Crystal & Case & Functional & Remark & Computed HOMO–LUMO gap of the thin slab before reaction (including surface states) [eV] & Highest occupied orbital energy E$_{HOMO}$ of the unreacted slab (vacuum level at zero) [eV] & E$_{LUMO}$ − E$_{vac}$ of the slab before reaction [eV] \\
\hline
(001)-oriented silicon with a clean 2×1 surface & reaction AsH2C(CH3)3(g) → AsHC(CH3)3* + H* (dissociative adsorption) at facing atoms of two dimer rows (bare Si and bare Si), periodic cell with a 2.36 nm² cross section & HSE06-D3(BJ)//r²SCAN+rVV10 & its k-points omit Γ, so the gap may be too wide & 0.94 & -5.50 & -4.56 \\